Computed values

[r2SCAN] ZnSe (space group F-43m) doped with 6.9×10²⁰ cm⁻³ Sb occupying 3.12% of the Se sublattice, ordered neutral dopants, r2SCAN lattice parameters of the pristine host, site symmetry -43m (remark: not checked against measurements; another form is close in energy, and other methods may prefer it): computed ΔEg from dopant-induced strain only = -0.034 eV
[r2SCAN] heavily doped Ge (Fd-3m) with Zn substituting for 0.781% of the host atoms (3.4×10²⁰ cm⁻³), neutral dopants in a periodic supercell, undoped r2SCAN lattice parameters (remark: not checked against measurements): computed ΔEg from dopant-induced strain only = 0.001 eV
[r2SCAN] diamond (Fd-3m structure) in which gallium substitutes for 3.12% of the carbon atoms (5.5×10²¹ impurities per cubic centimeter), neutral dopants in a periodic supercell, undoped r2SCAN lattice parameters (remark: not checked against measurements): computed ΔEg from dopant-induced strain only = -0.139 eV